Calculated properties

| compound | space group | system | theory | remark | substitution energy [eV] |
|---|---|---|---|---|---|
| Ta6GeSi | Pm-3 | As substituting for Si, 1 in 4 | DFT (r2SCAN) | - | 0.26 |
| willemite-II Si3N4 | I-43d | Ge substituting for Si, 1 in 12 | DFT (PBEsol) | - | 2.38 |
| hexagonal zirconium titanium indium nitride ZrTiInN | P-6m2, no. 187 | substitutional cadmium impurity at the indium site (CdIn) (next to 6 In and 6 Ti), 1/8 substitution | DFT (PBE) | - | 0.20 |
| trigonal VMoS3Se | P3m1, no. 156 | substitutional niobium impurity at the vanadium site (Nb_V), 1/4 substitution | PBE+D3(BJ) | - | -0.31 |
| In3NP2 | Pm | C substituting for N (site 2 of 2), 1 in 4 | DFT (LDA) | doubtful: it includes the strain energy of another functional's geometry | 2.69 |
| A15 Nb3Ge | Pm-3n | Zr substituting for Nb, 1 in 24 | DFT (PBE) | - | 0.15 |
| Cu2ZnSnS4 | I-4 | Sb substituting for Sn, 1 in 4 | DFT (PBE) | doubtful: it includes the strain energy of another functional's geometry | 1.15 |
| cubic magnesium zinc oxide Mg3ZnO4 | Pm-3m, no. 221 | substitutional indium impurity at the zinc site (InZn), 1/4 substitution | DFT (LDA) | doubtful: it includes the strain energy of another functional's geometry | 2.24 |